crystal, symmetry, case, method, remark, result
Mg4SSe2Te, I-42m, -, PET-MAD-S 1.6 (machine-learned potential), -, elastic constant C44 25.56 GPa; Poisson's ratio (Hill average) 0.333; longitudinal speed of sound in a polycrystal 4.690 km/s; transverse speed of sound in a polycrystal 2.348 km/s; elastic Debye temperature 261.2 K
Sr2Zn3Al5, P-4m2, biaxially strained by +1.5% in the (110) plane, r2SCAN-L, doubtful, density of states within about 0.2 eV of the Fermi level 0.359 states/eV per atom